Calculated properties

crystal, symmetry, case, theory, γ_surf [J m-2]
TiNb₂CN₂ (110), I4mm, 6.6 Å thick layer, MACE-MPA-0 (machine-learned potential), 1.4
pyrite-type PdSe₂ (110), -, 8.8 Å thick layer, PBE, 0.5